DFT results

1. bare (0001) face of beta-Si3N4, surface Si atom (bonded to 3 N, and to F of the adsorbate; 0.4 Å below the adsorbate-free surface's top heavy atom) beside reacted BF3 (split into BF2 (on N and Si) and F (on Si)), at a coverage of 0.67/nm²: r²SCAN+rVV10 (remark: the surface is metastable, as it has a lower form; other products may be lower) shortest Si–N bond 1.60 Å, length of the longest silicon–nitrogen bond 1.76 Å, length of the Si-F bond to the adsorbed species 1.84 Å